rSCAN run on Be₂TaScGa₂ (No. 164), at 4 GPa finished: density of states within about 0.2 eV of the Fermi energy = 0.344 states/eV per atom
SevenNet-0 (machine-learned potential) run on BiGeSbTe₄ (No. 119) finished: heat of formation = -0.08 eV per atom
PBE run on ordered Sc₀.₅In₀.₅N (No. 156), -3% biaxial strain in the (0001) plane finished: volume per atom = 14.9 Å³ per atom
PBE run on Mn2AlC2 (Cmmm) finished: density of states within about 0.2 eV of the Fermi energy = 0.680 states/eV per atom, spin polarisation of the electronic states near the Fermi level = -5.31 %, highest spin magnetic moment among all atomic sites = 0.393 μ_B
PET-MAD-S 1.6 (machine-learned potential) run on Hf₃NbSe₈ (No. 12) finished: frequency of the lowest Γ-point optical mode (negative values denote imaginary frequencies) = 33.15 cm-1
PBE0 run on WSTe (P-6m2), at 1.5 GPa (remark: doubtful: the step to a band edge, which was taken from another method's bands, may not hold here) finished: calculated electronic band gap = 1.03 eV
rev-vdW-DF2 run on PbMgS2 (R3m), at 3 GPa finished: electron band mass = 0.52 m_0
PBEsol run on CdSn₃O₄, 2D form (remark: doubtful) finished: electron affinity (EA) = 3.66 eV